Simulation summary

When C22H12S4 (space group P-1) (at 1 GPa) is calculated with SCC-DFTB+LJ (tight binding) (remark: doubtful), the hole mass (harmonic mean over directions) is 3.968 m_e.
When TlLi<sub>2</sub>BiCl<sub>6</sub> (space group R-3) (P = 0.5 GPa) is calculated with GGA-PBEsol, the volume is 27.4 Å³/atom.
We ran HISS on ZrRhGa (space group Pnma) and found that its calculated band gap is 0.00 eV.
When RbKLiP (space group P6<sub>3</sub>mc) is calculated with HSE, the density is 2.158 g/cm³, the mean distance to the nearest neighbour is 3.040 Å, the lattice constant a is 4.795 Å, the lattice constant c is 12.56 Å and the mean distance from the Li site to its 3 nearest neighbours is 2.768 Å.
We ran HSE on Ca<sub>2</sub>C<sub>3</sub> (space group Pnnm) and found that its volume is 17.2 Å³/atom.
We ran GGA-PBEsol on LuNiC<sub>2</sub> (space group P4/nmm) (in the ScNiC<sub>2</sub> lattice) and found that its bulk modulus is 257 GPa.
We ran HSE on CdCr2GeO6 (space group R3) (on the lattice of CdCr2SnO6) and found that its largest spin moment on one atom is 2.701 μB.
When Nb<sub>2</sub>MoWS<sub>10</sub> (space group P-4m2) is calculated with GGA-PBEsol (remark: doubtful), the density of states within about 0.4 eV of the Fermi level is 0.382 states/eV per atom.